Task: estimate the r²SCAN result for the (110) surface of ZrTiFe2 (space group P4/mmm) (10.7 Å film) (remark: doubtful).
Answer: near-Fermi-level density of states (DOS, window half-width ≈ 0.2 eV) 0.786 states/eV per atom, spin polarisation in the vicinity of the Fermi level -40.60 % and highest spin magnetic moment among all atomic sites 2.442 μB

Task: estimate the HSE result for the (100) surface of Pd2Au3In8 (space group Cmmm) (9.2 Å film).
Answer: near-Fermi-level density of states (DOS, window half-width ≈ 0.2 eV) 0.359 states/eV per atom

Q: What does GGA-PBEsol give for the (001) surface of MnAu2Ag6 (space group C2/m) (12.1 Å film)?
A: The near-Fermi-level density of states (DOS, window half-width ≈ 0.2 eV) is 0.373 states/eV per atom and the highest spin magnetic moment among all atomic sites is 4.112 μB.

Q: What does HSE give for a slab model of the (100) surface of MgY₄In₃ (t_film ≈ 10 Å, surface ∥ parent {110}_cubic, outermost In → Pb)?
A: The near-Fermi-level density of states (DOS, window half-width ≈ 0.2 eV) is 0.537 states/eV per atom.

Q: What does GGA-PBEsol give for a (010)-oriented Nb₃Ru surface (space group Immm) (film 9.0 angstroms in thickness)?
A: The near-Fermi-level density of states (DOS, window half-width ≈ 0.2 eV) is 0.856 states/eV per atom.

Q: What does r²SCAN give for the (100) surface of SrCo2Ga2 (space group I4/mmm) (4.1 Å film)?
A: The near-Fermi-level density of states (DOS, window half-width ≈ 0.2 eV) is 0.522 states/eV per atom and the highest spin magnetic moment among all atomic sites is 1.807 μB.

Task: estimate the r²SCAN result for a (100)-oriented HfCoGe₂ surface (space group P4/nmm) (film 11.3 angstroms in thickness).
Answer: near-Fermi-level density of states (DOS, window half-width ≈ 0.2 eV) 0.480 states/eV per atom

Q: What does LDA give for WRuB4 (space group P-6m2)?
A: The near-Fermi-level density of states (DOS, window half-width ≈ 0.2 eV) is 0.323 states/eV per atom.